Simulation summary

Within HSE06, a Ga atom (bonded to 4 N at 1.94 to 1.96 Å; 6.2 Å into the GaN from the interface at the Ga face (0001) of GaN) in a stack of pseudomorphic Al0.5Ga0.5N on GaN(0001) (remark: one small model of the interface; the alloy is an ordered stand-in) is found to have an IAO atomic charge of gallium in the electronic ground state of 0.85 e.
Within harmonic transition-state theory on rev-vdW-DF2, surface decomposition of PH3* to PH2* + H* on the Si termination of CoSi2(111) (remark: this method missed its lab check on barriers) is found to have a lg(k_fwd/s⁻¹) at 200 °C of 4.6, a lg(k_fwd/s⁻¹) at 300 °C of 6.0, a lg(k_fwd/s⁻¹) at 400 °C of 7.1, a lg(k_rev/s⁻¹) at 300 °C, site-normalised, unit coverages of 4.2 and a log10 of the probability of reaction per surface impingement from the gas at 300 °C of -0.5.
the gas-phase reaction Si2H6 → SiH2 + SiH4 was studied in ωB97M(2)//PBE0-D3(BJ), where its ΔH_298K for the reaction equals 221.3 kJ mol⁻¹.
A Ga atom (bonded to 4 O; to 5 O without the defect; 1.97 Å from the defect) at an O vacancy (charge +2; the missing O was bonded to 3 Ga; nearest metals Ga at 1.7 Å, Ga at 2.0 Å, Ga at 2.0 Å, Ga at 3.0 Å and Ga at 3.5 Å) in Ga2O3 with an amorphous structure was studied in r²SCAN (remark: such values missed their lab check; a learned potential made the glass; includes a lasting rearrangement of the glass), where its ⁷¹Ga quadrupolar coupling constant C_Q equals -8.0 MHz and its η (EFG) equals 0.06.
Si-doped wurtzite Al0.75Sc0.25N with Si on 18.8% of cation sites and charge-compensating vacancies on 6.25% of cation sites (stress-free, one quasi-random Al24Sc12Si9N48 cell) was studied in r²SCAN, where its √(C33^D/ρ) equals 8.75 km s⁻¹.
An O atom (bonded to 2 Ga and 2 Zn at 1.87 to 2.11 Å) in amorphous InGaZnO4 quenched at 3 K/ps (defect-free, quenched sample 1) was studied in r²SCAN (remark: such values missed their lab check; a learned potential made the glass), where its oxygen-17 quadrupolar coupling C_Q equals 4.86 MHz and its η (EFG) equals 0.53.
Within PBEsol ΔSCF on r²SCAN+rVV10 geometries, a C atom (in C8H21HfO4; bonded to 2 H, O and C; C-O 1.42 Å, C-C 1.51 Å; one of 3 alike) of reacted Hf(OEt)4 (turned into C8H21HfO4 (with H from the slab, on O)) on OH-terminated α-cristobalite SiO2(101) bearing 4.9 single Si–OH groups per square nanometer (coverage 0.61 per nm²) (remark: its lab check passed, but had no case like this; other products may be lower) is found to have a C 1s core ionization energy (relative to the vacuum level of the surface with no adsorbate, calibrated using one experimental peak) of 291.31 eV.
The reaction SiCl2(g) + Cl* → SiCl3* (insertion in a surface bond) at a surface Si atom on chlorine-terminated Si(001)-2×1 surface (2.36 nm² cell) was studied in transition-state theory on HSE06-D3(BJ)//r²SCAN+rVV10 (remark: not checked against measurements), where its log10 of the reaction rate per free site in s⁻¹ from the gas at 1 Torr and 400 °C equals 0.8, its log10 of the reaction rate per free site in s⁻¹ from the gas at 1 Torr and 600 °C equals 0.9, its log10 of the reaction rate per free site in s⁻¹ from the gas at 1 Torr and 800 °C equals 1.0, its log10 of the reaction rate per free site in s⁻¹ from the gas at 1 Torr and 1000 °C equals 1.2, its log₁₀ of the first-order rate constant for reaction from the adsorbed state, in s⁻¹, at 400 °C equals 9.0 and its log₁₀ of the first-order rate constant for reaction from the adsorbed state, in s⁻¹, at 600 °C equals 9.5.